Computed values

We ran r2SCAN+SOC on Mg2ScSn [P4/mmm] (-1.2% biaxial strain in the (001) plane) and found that its electronic DOS in a window of about ±0.2 eV centered on the Fermi energy is 0.344 states/eV per atom, its ⟨vF⟩ is 6.843 10⁵ m/s, its strain-induced change in total energy is 3.000 meV atom⁻¹ and its direction-averaged in-plane stress σip (positive for tension) is -1.900 GPa.
We ran GGA-PBEsol on Ti2GaN [R-3m] and found that its electronic DOS in a window of about ±0.2 eV centered on the Fermi energy is 0.419 states/eV per atom and its ⟨vF⟩ is 3.351 10⁵ m/s.
We ran HSE06 hybrid DFT on cubic HfPdNiGa [No. 216] and found that its electronic DOS in a window of about ±0.2 eV centered on the Fermi energy is 0.458 states/eV per atom and its ⟨vF⟩ is 5.132 10⁵ m/s.
We ran r2SCAN+rVV10 on hexagonal TiVS2Te2 [No. 187] and found that its electronic DOS in a window of about ±0.2 eV centered on the Fermi energy is 0.566 states/eV per atom, its spin polarization near the Fermi level is 16.20 % and its largest atomic spin magnetic moment is 1.295 Bohr magnetons.
We ran HSE06 hybrid DFT on rhombohedral La2PAs [No. 166] and found that its electronic DOS in a window of about ±0.2 eV centered on the Fermi energy is 0.033 states/eV per atom.
We ran DFT-LDA on BaAu3In [I4mm] and found that its electronic DOS in a window of about ±0.2 eV centered on the Fermi energy is 0.401 states/eV per atom.
We ran TM on AuAsTe [Cm] and found that its electronic DOS in a window of about ±0.2 eV centered on the Fermi energy is 0.334 states/eV per atom.
We ran DFT-LDA on orthorhombic YNi4Ge [No. 65] and found that its electronic DOS in a window of about ±0.2 eV centered on the Fermi energy is 0.628 states/eV per atom.
When orthorhombic Ag2Sn [No. 63] is calculated with GGA-PBEsol (remark: doubtful: it relaxed to a cell whose proportions differ from the given one's by over 8%), the electronic DOS in a window of about ±0.2 eV centered on the Fermi energy is 0.300 states/eV per atom, the direction-averaged Drude plasma frequency is 6.128 eV and the direction-averaged ρλ is 12.84 10⁻¹⁶ Ω m².
We ran HSE06 hybrid DFT on monoclinic Ti4PAsBiSb [No. 10] and found that its electronic DOS in a window of about ±0.2 eV centered on the Fermi energy is 0.413 states/eV per atom.
When cubic MgScPtZn [No. 216] is calculated with HSE06 hybrid DFT, the electronic DOS in a window of about ±0.2 eV centered on the Fermi energy is 0.457 states/eV per atom, the ⟨vF⟩ is 7.496 10⁵ m/s, the modulus of rigidity (Hill average) is 43.11 GPa, the polycrystalline Young's modulus (Hill) is 113.2 GPa, the C11 is 130.9 GPa and the C12 is 86.27 GPa.
We ran optB88-vdW on tetragonal AgAuSn [No. 107] (remark: doubtful: the k-mesh, or the interpolation on it, may be too coarse) and found that its electronic DOS in a window of about ±0.2 eV centered on the Fermi energy is 0.302 states/eV per atom and its ⟨vF⟩ is 9.593 10⁵ m/s.
When Ti6Al2C [P-62m] is calculated with DFT-LDA, the electronic DOS in a window of about ±0.2 eV centered on the Fermi energy is 0.795 states/eV per atom.
When hexagonal Mg3Cu2Ag3 [No. 189] is calculated with TPSS, the electronic DOS in a window of about ±0.2 eV centered on the Fermi energy is 0.326 states/eV per atom.
When LiS8 [C2] is calculated with AM05, the electronic DOS in a window of about ±0.2 eV centered on the Fermi energy is 0.295 states/eV per atom.
We ran HSE06 hybrid DFT on LaRh2B2N [I4/mmm] and found that its electronic DOS in a window of about ±0.2 eV centered on the Fermi energy is 0.104 states/eV per atom, its modulus of rigidity (Hill average) is 90.20 GPa, its polycrystalline Young's modulus (Hill) is 237.4 GPa, its C11 is 305.5 GPa, its C12 is 164.5 GPa and its C13 is 162.3 GPa.
We ran revTPSS on cubic TiVCr4 [No. 216] and found that its electronic DOS in a window of about ±0.2 eV centered on the Fermi energy is 0.695 states/eV per atom.
We ran HSE12s+SOC on orthorhombic MgPtPdSi [No. 47] and found that its electronic DOS in a window of about ±0.2 eV centered on the Fermi energy is 0.319 states/eV per atom and its ⟨vF⟩ is 8.601 10⁵ m/s.
We ran r2SCAN meta-GGA on MoP [P-6m2] and found that its electronic DOS in a window of about ±0.2 eV centered on the Fermi energy is 0.376 states/eV per atom, its ⟨vF⟩ is 6.373 10⁵ m/s, its modulus of rigidity (Hill average) is 146.6 GPa, its polycrystalline Young's modulus (Hill) is 362.6 GPa, its C11 is 366.8 GPa and its C12 is 122.4 GPa.
We ran SCAN on rutile IrO2 (+2% uniaxial strain along [110], other dimensions held) and found that its electronic DOS in a window of about ±0.2 eV centered on the Fermi energy is 0.489 states/eV per atom.
We ran LDA (VWN) on tetragonal Zr4GeSi [No. 97] (-4.5% biaxial strain in the (100) plane) and found that its electronic DOS in a window of about ±0.2 eV centered on the Fermi energy is 0.474 states/eV per atom.
When orthorhombic Cu2HgSnSe2Te2 [No. 42] (-0.5% uniaxial strain along [010]) is calculated with GGA-PBEsol, the electronic DOS in a window of about ±0.2 eV centered on the Fermi energy is 0.106 states/eV per atom, the strain-induced change in total energy is 0.098 meV atom⁻¹ and the uniaxial tensile stress (negative in compression) is -0.261 GPa.
When rhombohedral BaIrGe2 [No. 166] is calculated with optB86b-vdW+U, the electronic DOS in a window of about ±0.2 eV centered on the Fermi energy is 0.619 states/eV per atom and the ⟨vF⟩ is 4.061 10⁵ m/s.
We ran rVV10 on cubic Na [No. 229] (-2.25% biaxial strain in the (111) plane, other dimensions held) and found that its electronic DOS in a window of about ±0.2 eV centered on the Fermi energy is 0.431 states/eV per atom, its ⟨vF⟩ is 11.02 10⁵ m/s, its direction-averaged Drude plasma frequency is 6.314 eV, its unscreened plasma energy in the basal plane is 6.316 eV, its Drude plasma frequency for light polarized along c is 6.310 eV and its direction-averaged ρλ is 13.12 10⁻¹⁶ Ω m². In the lab, unstrained Na (Im-3m) shows a plasma energy of 5.91 eV (from optical plasma edge, core polarisation neglected). In the lab, unstrained Na (bcc, Im-3m) shows a plasma energy of 5.71 eV (optical).